Computed values

| Compound | Space group | System | Functional | Remark | Result |
|---|---|---|---|---|---|
| TaMo2N3 | P-6m2 | -2% uniaxial strain along [0001] | PBEsol | - | density of states within about 0.4 eV of the Fermi energy 0.395 states/eV per atom; strain energy 9.125 meV atom⁻¹; applied uniaxial stress (σ > 0 for tension) -14.91 GPa |
| Au | - | - | AM05 | - | density of states within about 0.4 eV of the Fermi energy 0.268 states/eV per atom; highest zone-center phonon frequency of the computed cell 147.3 1/cm |
| Ba₂YCu₃O₈ | P4/mmm | pressurized to 8 GPa | LAK | - | density of states within about 0.4 eV of the Fermi energy 0.384 states/eV per atom |
| Si₈C₇Ge | Pm | +2.25% strain applied along the [001] axis | PBE | - | density of states within about 0.4 eV of the Fermi energy 0.087 states/eV per atom; strain energy 5.637 meV atom⁻¹; applied uniaxial stress (σ > 0 for tension) 6.960 GPa |
| HfNb₂TiO₈ | Pm | pressurized to 8 GPa | PBEsol | - | density of states within about 0.4 eV of the Fermi energy 0.435 states/eV per atom |
| YSc₄AlN₆ | P4mm | (001) plane strained biaxially by +2%, remaining dimensions unchanged | PBEsol | doubtful: the average over energy may be far from the value at the Fermi level itself, and can even change the other way | density of states within about 0.4 eV of the Fermi energy 0.033 states/eV per atom |
| PdNi7Ge4Si4 | Pm | - | rVV10 | - | density of states within about 0.4 eV of the Fermi energy 0.316 states/eV per atom |
| ZrNb5N6 | Cmmm | at 6 GPa | TPSS | - | density of states within about 0.4 eV of the Fermi energy 0.431 states/eV per atom |
| HfTi3Se5O3 | Pmm2 | at 6 GPa | PBEsol | - | density of states within about 0.4 eV of the Fermi energy 0.246 states/eV per atom |
| SnSeS | P-3m1 | fixed MoSeS cell | PBE+D3(BJ) | - | density of states within about 0.4 eV of the Fermi energy 0.493 states/eV per atom |
| HfZrTi₂Si₂Ge₂ | Pm | - | revPBE | - | density of states within about 0.4 eV of the Fermi energy 0.378 states/eV per atom |
| NiZn₅O₆ | P3m1 | +1% (0001) biaxial strain | PBEsol | - | density of states within about 0.4 eV of the Fermi energy 0.175 states/eV per atom; spin polarization near the Fermi level -74.19 %; maximum local spin moment 1.529 μB; strain energy 1.077 meV atom⁻¹; mean in-plane normal stress in the tension-positive convention 1.713 GPa |